Computed values

compound	space group	theory	remark	bulk modulus [GPa]
NiWTi₂	P4/mmm, #123	MACE-MPA-0 (machine-learned potential)	-	152
TaTiSi	P4/mbm	HSE06	-	194
Hf₂Si	P-62m, #189	PBEsol	-	147
Cd₃BeTe₃Se	R3m, #160	PET-MAD-S 1.6 (machine-learned potential)	-	44
AgCa₂	I4/mcm, #140	PET-OMAD-S (machine-learned potential)	-	30
YLaSb	P4/nmm, #129	SevenNet-l3i5 (machine-learned potential)	-	59
MoCr₂W₂ZrN₆	P312, #149	MACE-MPA-0 (machine-learned potential)	-	303
AlAuS₂	C2/m, #12	HSE06	-	86
Ta2RuRhGaAl	Amm2	r2SCAN	-	216
Sr₄CaCdN₂Bi₂	P4/mmm, #123	BEEF-vdW	-	44
K4Ba4Hg4Bi3Sb	P-43m	PBEsol	-	25
Cd₂RbCsSbAs	Imm2, #44	MACE-MPA-0 (machine-learned potential)	-	17
CuRu₄Zr₅	P4/mmm, #123	MACE-MPA-0 (machine-learned potential)	-	163
LiSnAs	R-3m	PBEsol	-	44
CaSr₂BaO₄	P4/mmm, #123	LDA	-	101
Li2Ga2SeTe3	C2	r2SCAN	-	32
Al₂Fe₅MnNb₄	Amm2, #38	r2SCAN	-	180
Hf₃S₂SeTe₃	R3, #146	rVV10	-	32
Ru₂MnMoTa₂	I4mm, #107	PBEsol	-	268
NiPt₅	Pm, #6	EAM (force field)	-	245
CoAg	P-3m1	EAM (force field)	-	141
GaAl₃La₄O₁₂	P-1, #2	HSE06	doubtful: the cell is unstable against strain in DFT	196
Ir6Pt4NiPd	P-1	PBEsol	-	322
CdAu₂MgBa	C2, #5	SevenNet-l3i5 (machine-learned potential)	-	44
Al₄GaInP₂Sb₄	Cm, #8	PBEsol	-	59
Al₃Sc₂Si₂	C2/m, #12	SevenNet-0 (machine-learned potential)	-	87
Ni₂PtPd₅Co₄	P1, #1	EAM (force field)	-	187
AgPd₈Te₂	C2/m, #12	PET-MAD-S 1.6 (machine-learned potential)	-	101
Ga₃InZn₄Ag₄	P3m1, #156	PET-MAD-S 1.6 (machine-learned potential)	-	73
ZnInLaTeSe₂	Pm, #6	r2SCAN	-	21
ordered In₀.₅Ga₀.₅Sb	P3m1, #156	MACE-MPA-0 (machine-learned potential)	-	44
Cu₂Co₅	P3m1, #156	PET-OMat-S (machine-learned potential)	-	166